First-principles data

macedonite (TiPbO3) by DFT (PBE) => computed band gap 1.76 eV
beta-Si3N4, started as P63 by vdW-DF2 => computed band gap 4.25 eV [expt.: Si3N4 (amorphous): band gap 5.0 eV (298 K)]
Zr2SrBaO6 (No. 25) by DFT (PBE) => computed band gap 3.36 eV
Ge2Si (No. 12), at 8 GPa by GW (G0W0@PBEsol) => computed band gap 0.85 eV
NaGe2 (No. 164) by r2SCAN meta-GGA => computed band gap 0.00 eV
Y4LaN5 (No. 166) by r2SCAN meta-GGA => computed band gap 0.54 eV
Al3InCd2O8 (No. 8), +3% biaxial strain in the (001) plane by DFT (PBE) => computed band gap 1.06 eV
Ni2NbZr (No. 6) by DFT (PBEsol) => computed band gap 0.00 eV